V12GaSn3 [Pmmm] by r²SCAN -> ⟨V_Bader⟩(V) 13.1 Å3, ⟨V_Bader⟩(Ga) 18.6 Å3, ⟨V_Bader⟩(Sn) 22.9 Å3
C15H9BrClN2O3Re [P-1, triclinic] by r2SCAN+rVV10 -> ⟨V_Bader⟩(N) 11.9 Å3, ⟨V_Bader⟩(H) 6.3 Å3, ⟨V_Bader⟩(Re) 14.0 Å3, ⟨V_Bader⟩(C) 10.6 Å3, ⟨V_Bader⟩(O) 19.3 Å3, ⟨V_Bader⟩(Br) 39.3 Å3
Mn4Ge2CN [P-3m1, trigonal] by r²SCAN -> ⟨V_Bader⟩(Mn) 9.7 Å3, ⟨V_Bader⟩(Ge) 18.3 Å3, ⟨V_Bader⟩(C) 10.4 Å3, ⟨V_Bader⟩(N) 10.7 Å3
Sr3In7Ga4 [C2/m, monoclinic] by r²SCAN -> ⟨V_Bader⟩(Sr) 20.5 Å3, ⟨V_Bader⟩(In) 28.1 Å3, ⟨V_Bader⟩(Ga) 25.4 Å3
SrNiCu2 [R-3m, rhombohedral] by r²SCAN -> ⟨V_Bader⟩(Sr) 20.8 Å3, ⟨V_Bader⟩(Ni) 19.3 Å3, ⟨V_Bader⟩(Cu) 18.1 Å3
C12H16Br2N2Na2O7S2 [C2, monoclinic] by r2SCAN+rVV10 -> ⟨V_Bader⟩(Na) 8.6 Å3, ⟨V_Bader⟩(C) 11.4 Å3, ⟨V_Bader⟩(O) 18.3 Å3, ⟨V_Bader⟩(N) 14.6 Å3, ⟨V_Bader⟩(H) 4.9 Å3, ⟨V_Bader⟩(S) 5.5 Å3
LiCuF2 [R-3m, rhombohedral] by r²SCAN -> ⟨V_Bader⟩(Li) 2.7 Å3, ⟨V_Bader⟩(Cu) 13.8 Å3, ⟨V_Bader⟩(F) 12.4 Å3
Y5PS4 [I4/m, tetragonal] by r²SCAN -> ⟨V_Bader⟩(Y) 15.2 Å3, ⟨V_Bader⟩(P) 29.8 Å3, ⟨V_Bader⟩(S) 27.2 Å3
CsPbPS4 [Pnma, orthorhombic] by r2SCAN+rVV10 -> ⟨V_Bader⟩(Cs) 38.0 Å3, ⟨V_Bader⟩(Pb) 23.6 Å3, ⟨V_Bader⟩(P) 9.7 Å3, ⟨V_Bader⟩(S) 30.4 Å3
C22H30Cl4N8Pd [P-1] by r2SCAN+rVV10 -> ⟨V_Bader⟩(Pd) 18.2 Å3, ⟨V_Bader⟩(C) 9.1 Å3, ⟨V_Bader⟩(N) 16.4 Å3, ⟨V_Bader⟩(H) 5.8 Å3, ⟨V_Bader⟩(Cl) 30.5 Å3
antiperovskite Ni3InN by r²SCAN -> ⟨V_Bader⟩(Ni) 10.8 Å3, ⟨V_Bader⟩(In) 15.9 Å3, ⟨V_Bader⟩(N) 8.2 Å3
MgRhAuZn [Pmmm, orthorhombic] by r²SCAN -> ⟨V_Bader⟩(Mg) 5.1 Å3, ⟨V_Bader⟩(Rh) 20.0 Å3, ⟨V_Bader⟩(Au) 22.3 Å3, ⟨V_Bader⟩(Zn) 12.5 Å3
RbLaSnS4 [P2_1/m, monoclinic] by r2SCAN+rVV10 -> ⟨V_Bader⟩(Rb) 28.7 Å3, ⟨V_Bader⟩(La) 21.5 Å3, ⟨V_Bader⟩(Sn) 17.3 Å3, ⟨V_Bader⟩(S) 33.7 Å3
AgGaCr4Se8 [F-43m, cubic] by r²SCAN -> ⟨V_Bader⟩(Ag) 22.3 Å3, ⟨V_Bader⟩(Ga) 15.8 Å3, ⟨V_Bader⟩(Cr) 10.9 Å3, ⟨V_Bader⟩(Se) 27.5 Å3
C10H8N2O2 [Pc] by r2SCAN+rVV10 -> ⟨V_Bader⟩(C) 9.6 Å3, ⟨V_Bader⟩(H) 5.1 Å3, ⟨V_Bader⟩(O) 17.1 Å3, ⟨V_Bader⟩(N) 13.0 Å3
CsGa2P5O16 [Pc, monoclinic] by r²SCAN -> ⟨V_Bader⟩(Cs) 36.4 Å3, ⟨V_Bader⟩(Ga) 6.7 Å3, ⟨V_Bader⟩(P) 2.8 Å3, ⟨V_Bader⟩(O) 15.6 Å3
Ca5Si3 [I4/mcm] by r²SCAN -> ⟨V_Bader⟩(Ca) 16.3 Å3, ⟨V_Bader⟩(Si) 44.7 Å3
TiOI [Pmmn, orthorhombic] by r2SCAN+U+rVV10 -> ⟨V_Bader⟩(Ti) 9.6 Å3, ⟨V_Bader⟩(O) 13.6 Å3, ⟨V_Bader⟩(I) 41.7 Å3
Hf3TiC4 [Pm-3m, cubic] by r²SCAN -> ⟨V_Bader⟩(Hf) 10.8 Å3, ⟨V_Bader⟩(Ti) 8.6 Å3, ⟨V_Bader⟩(C) 13.7 Å3
Ti2Rh6B [Fm-3m, cubic] by r²SCAN -> ⟨V_Bader⟩(Ti) 9.5 Å3, ⟨V_Bader⟩(Rh) 16.0 Å3, ⟨V_Bader⟩(B) 5.2 Å3
HoPt4In [F-43m, cubic] by r²SCAN -> ⟨V_Bader⟩(Ho) 14.9 Å3, ⟨V_Bader⟩(Pt) 18.9 Å3, ⟨V_Bader⟩(In) 17.7 Å3
Rh2Pt [Pnma] by r²SCAN -> ⟨V_Bader⟩(Rh) 13.5 Å3, ⟨V_Bader⟩(Pt) 15.6 Å3
AgF2 [I4/mcm, tetragonal] by r²SCAN -> ⟨V_Bader⟩(Ag) 15.4 Å3, ⟨V_Bader⟩(F) 12.9 Å3
CeGaSn2Cl8 [P-1, triclinic] by r2SCAN+U -> ⟨V_Bader⟩(Ce) 20.6 Å3, ⟨V_Bader⟩(Ga) 25.2 Å3, ⟨V_Bader⟩(Sn) 25.1 Å3, ⟨V_Bader⟩(Cl) 34.3 Å3